1. NiCu3 (space group P4/mmm), neutral O interstitial, 32-atom cell, Ni-rich: r2SCAN formation energy 0.42 eV
2. C₂SbSiTi₄ (space group P6̄m2, hexagonal): HSE12 density of states N(E) averaged over approximately EF ± 0.2 eV 0.373 states/eV per atom
3. HfPd₉Zn₂ (space group P4/mmm, tetragonal), Cu substituting for Pd (Cu_{Pd}) (site 3 of 4), 1 in 18: PBEsol substitutional energy -0.04 eV
4. CsCl-type CuPd, Ir substituting for Cu (Ir_{Cu}), 1 in 16: SG4 (remark: doubtful: it includes the strain energy of another functional's geometry) substitutional energy 1.26 eV
5. rock salt plutonium monophosphide, S substituting for P (S_{P}), 1 in 16: PBEsol lattice constant a 5.570 Å, average nearest-neighbor distance at the 6-coordinate dopant site 2.783 Å, per-atom volume change ΔV/V0 -0.136 %
6. Nb₂S₈TaW (space group Pmm2, orthorhombic), As substituting for S (As_{S}) (next to 1 Nb and 2 Ta), 1 in 16: rev-vdW-DF2 density of states N(E) averaged over approximately EF ± 0.4 eV 0.578 states/eV per atom
7. AlGaSb₂ (space group Pmn2₁, orthorhombic), (100) facet, 17.3 Å film: r2SCAN valence band maximum below the vacuum level 4.86 eV
8. BP₂Ru₃Sc₃ (space group P6̄2m, hexagonal), (101̄0) facet, 16.9 Å film: HSE12s (remark: doubtful: it includes the strain energy of another functional's geometry) surface formation energy 2.34 J/m^2
9. Au₃Sn₃Sr (space group Pmmn, orthorhombic), (001) facet, 9.5 Å film: r2SCAN (remark: doubtful) density of states N(E) averaged over approximately EF ± 0.2 eV 0.299 states/eV per atom
10. Bi₆O₁₂Te (space group R3̄, rhombohedral), Ge substituting for Bi (Ge_{Bi}), 8.33% Ge: PBEsol M_tot per cell 1 μB, highest spin moment of any atom 0.140 μB
11. Br₂IV (space group Cmcm, orthorhombic): r2SCAN+D3(BJ) highest spin moment of any atom 1.953 μB
12. ClEu₂H₃ (space group P3̄m1, trigonal), neutral Cl vacancy defect (Vac_{Cl}), 24-atom cell: HSE06 calculated widest DOS gap near the Fermi level EF 0.222 eV, calculated E_gap (HOMO-LUMO) 0.077 eV, M_tot per cell 57 μB, highest spin moment of any atom 6.727 μB